DFT results

Q: What does DFT-HSE06 give for the (101) surface of Y3Rh2Sn (P4/mmm) (9.7 Å film) (remark: doubtful: it includes the strain energy of another functional's geometry)?
A: The surface energy γ is 1.34 J m⁻².

Task: estimate the r2SCAN+SOC result for the point defect Ir_Pt in tetragonal Zr2PtSi2 (P4/mbm) (1 out of 6).
Answer: ΔE_sub -0.13 eV

Q: What does DFT-r2SCAN give for the point defect Fe_Ni (site 2 of 3) in tetragonal Pd3Ni3GeSi5 (P4mm) (1 out of 12)?
A: The ΔE_sub is 0.30 eV.

Task: estimate the DFT (LDA) result for the point defect Si_Sb in tetragonal In4P2AsSb (P-4m2) (1 out of 4) (remark: doubtful).
Answer: total magnetic moment per cell 0.259 μ_B and largest local magnetic moment (spin contribution) 0.114 μ_B